[SCAN] In5GaAs3Sb3 (P3m1), neutral interstitial indium (In(i)), 36-atom supercell, elemental reference states (remark: doubtful: it includes the strain energy of another functional's geometry): defect formation energy = 1.82 eV
[BLYP] Hf2ZrZnP (Cmc21): calculated bandgap = 0.00 eV
[HSE06] Ti4AlSiC2 (P-6m2), (11-20) surface, 4.5 Å film: electron work function = 3.55 eV
[PBEsol] BaMn2Bi2 (I4/mmm), bismuth-site antimony (Sb(Bi)), 1 out of 10 (remark: not the ground state; doubtful: it relaxed to a cell whose proportions differ from the given one's by over 8%): substitution energy = -0.53 eV
[PET-OMat-S (machine-learned potential)] CaHgBr2 (R-3m), (11-20) surface, 6.2 Å film: surface energy σ = 0.20 J/m2
[LDA] Ag6InSb (P4/mmm), neutral antimony monovacancy (V(Sb)), 32-atom supercell, elemental reference states (remark: doubtful: it includes the strain energy of another functional's geometry): defect formation energy = 1.67 eV
[r2SCAN+rVV10] Zr2Si(100) (I4/mmm), film thickness 3.9 Å: electron work function = 3.61 eV
[r2SCAN] CaHf2Ir2(100) (I4/mmm), film thickness 6.6 Å (remark: doubtful): minimum interatomic distance = 2.522 angstrom
[r2SCAN] Rb2ThAg2Se4 (C2/m), selenium-site antimony (Sb(Se)) (4-fold site), 25% Sb-doped: a-axis length = 16.31 angstrom, cell parameter along the b axis = 4.220 angstrom, unit-cell edge length c = 8.466 angstrom, average distance from the dopant site to its 4 nearest neighbors = 2.912 angstrom, atomic volume change ΔΩ/Ω0 = 4.538 %
[PET-OMat-S (machine-learned potential)] Cu2GeSeTe2(100) (Imm2), film thickness 8.5 Å: surface energy σ = 0.29 J/m2
[vdW-DF-cx] TaZn2Al5 (C2/m), tantalum-site hafnium (Hf(Ta)), 1 out of 4: DOS near EF (about ±0.4 eV) = 0.362 states/eV per atom
[HSE06] MoSi3C4 (Pmm2): bulk modulus = 228 GPa
[HSE06] HfZrSn(001) (P4/nmm), film thickness 7.9 Å: DOS near EF (about ±0.2 eV) = 0.394 states/eV per atom
[HSE06] RuIr3Si2 (Pmc21), Pt substituting for Ir (next to 6 Ir, 2 Ru and 5 Si), 1 in 12: substitution energy = -0.08 eV
[r2SCAN+SOC] IrSn (P-3m1), iridium-site germanium (Ge(Ir)), 1 out of 18: DOS near EF (about ±0.4 eV) = 0.466 states/eV per atom
[EV93] palmierite-type Ba3Nb2O8, barium-site zirconium (Zr(Ba)) (4-fold site), 1 out of 6: calculated largest spacing between adjacent energy levels near the Fermi level = 2.919 eV, calculated energy separation between the highest filled and lowest empty states = 0.000 eV
[HSE06] Ti2RhC (R-3m), carbon-site sulfur (S(C)), 1 out of 7: DOS near EF (about ±0.4 eV) = 0.421 states/eV per atom
[r2SCAN+SOC] Pt2CuAl (Pmmm), neutral Pt vacancy, 32-atom cell, from the pure elements (remark: doubtful: it includes the strain energy of another functional's geometry): defect formation energy = 1.97 eV
[HSE06] Cs2NaTlF6 (Fm-3m), fluorine-site oxygen (O(F)), 4.17% O-doped: calculated energy separation between the highest filled and lowest empty states = 3.718 eV, M_tot per cell = 1 μB, max. atomic spin moment ms = 0.771 μB
[LDA] ordered GaP0.125As0.875 (Pmm2), neutral arsenic-on-gallium antisite (As(Ga)) (site 5 of 5), 32-atom supercell, elemental reference states (remark: doubtful: it includes the strain energy of another functional's geometry): defect formation energy = 2.10 eV
[r2SCAN] CsK3Sc4Te8 (Imm2) (remark: doubtful): electron effective mass = 0.69 m_0
[r2SCAN] Sr3Ti2AlO9 (P-3m1), neutral O vacancy (next to 1 Al and 1 Ti), 45-atom cell: DOS near EF (about ±0.4 eV) = 0.261 states/eV per atom
[HSE06] Ag6Te2Se6BrCl (R3m): cell volume per atom = 29.0 A^3/atom
[r2SCAN] c-BAs, boron-site palladium (Pd(B)), 1 out of 27 (remark: doubtful): substitution energy = 2.51 eV
[optB88-vdW] stannite Cu2HgSiTe4 (I-42m), Au substituting for Cu, 1 in 8: calculated energy separation between the highest filled and lowest empty states = 0.000 eV
[PBEsol] Mg3Nb6O11 (P-3m1), niobium-site nickel (Ni(Nb)), 1 out of 12: calculated energy separation between the highest filled and lowest empty states = 0.000 eV
[N12-SX] KCdSbCl6 (P312): calculated bandgap = 4.37 eV
[LDA] YTlGeBr6(11-20) (P312), film thickness 3.6 Å (remark: doubtful: the cell's symmetry or starting geometry may have kept it from a lower structure): conduction band minimum below the vacuum level = 4.19 eV
[optPBE-vdW] Rb2KOCl (Cmcm), (110) surface, 15.8 Å film: conduction band minimum below the vacuum level = 1.84 eV
[optB88-vdW] AuGeP2(110) (I-42d), film thickness 3.9 Å: DOS near EF (about ±0.2 eV) = 0.722 states/eV per atom
[optB88-vdW] SrRhGa(100) (P4/nmm), film thickness 13.1 Å (remark: doubtful): DOS near EF (about ±0.2 eV) = 0.586 states/eV per atom
[PET-MAD-S 1.6 (machine-learned potential)] TaIr8Al27 (R3m), distant pair: E_int of the pair (< 0 for attraction) = 0.134 eV